DFT results

Compound; Symmetry; Case; Theory; Remark; log₁₀[D(100 °C)/(m² s⁻¹)]; log₁₀[D(400 °C)/(m² s⁻¹)]; log₁₀[D(800 °C)/(m² s⁻¹)]; Arrhenius activation energy Ea of diffusion at 400 °C [eV]; log10 of the diffusion pre-exponential factor D0 (m²/s) at 400 °C
orthorhombic IrSi (iridium monosilicide); Pnma, No. 62; Br hopping between interstitial positions, ground state Br_Si with the Si atom pushed out, slow axis [001]; r²SCAN+rVV10 + harmonic transition-state theory on rescaled r²SCAN geometries and vibrations; "not checked against measurements; the lowest interstitial has a host atom off its site, which may take a high barrier to reach; the small cell strains the interstitial, raising its energy; the small cell strains the saddle, raising its energy; most of the impurity would be trapped at vacancies, so a measured diffusivity would be lower"; -29.0; -19.4; -15.0; 1.59; -7.5
hexagonal ZrB2 (zirconium diboride); P6/mmm, No. 191; C hopping between interstitial positions, C kicks out B and occupies its site during migration, slowest axis ∥ [001]; RPBE + harmonic transition-state theory on rescaled r²SCAN geometries and vibrations; "not checked against measurements; most of the impurity would be trapped at vacancies, so a measured diffusivity would be lower"; -37.1; -23.1; -16.6; 2.32; -5.7
cubic ZrN (zirconium nitride); Fm-3m, No. 225; S hopping between interstitial positions, in its equilibrium configuration S kicks out a host N atom and occupies its site; r²SCAN + harmonic transition-state theory; "not checked against measurements; the lowest interstitial has a host atom off its site, which may take a high barrier to reach; in the undisturbed crystal it would dissolve less, bind to vacancies much more strongly and perhaps move faster; the small cell strains the interstitial, raising its energy; the small cell strains the saddle, raising its energy; a lower path may have been missed; most of the impurity would be trapped at vacancies, so a measured diffusivity would be lower"; -53.6; -33.0; -23.5; 3.42; -7.4
tetragonal MoSi2 (molybdenum disilicide); I4/mmm, No. 139; Cl hopping between interstitial positions, Cl kicks out Si and occupies its site during migration, slowest axis ∥ [001]; PBEsol + harmonic transition-state theory on rescaled r²SCAN geometries and vibrations; "not checked against measurements; one saddle of the network is mostly a move of host atoms, with an assumed prefactor; most of the impurity would be trapped at vacancies, so a measured diffusivity would be lower"; -28.6; -18.0; -13.2; 1.76; -4.8